r2SCAN on r2SCAN+rVV10 geometries gives a C atom (in C5H8O2; bonded to 2 C and O) of reacted acetylacetone (enol) (turned into C6H11O2 (with CH3 from the slab, on Si)) on (101) face of alpha-cristobalite SiO₂ with 2.4 O-bound trimethylsilyl groups and 2.4 OH groups per square nanometre (adsorbed at a surface density of 0.61 × 10¹⁴ per cm²) (remark: one of several forms of this termination; other products may be lower) a ground-state QTAIM charge of C of 0.41 e, a q_Bader(C) with the core hole (hole charge included) of -0.60 e and a screening electrons gained by the adsorbate with the core hole (Bader count, which overstates charge transfer) of 0.20.